## rhombohedral Ca1 Fe1 S6 Sc2 [R-3]
sX-LDA results
magnetic moment per atom: 0.60 Bohr magnetons per atom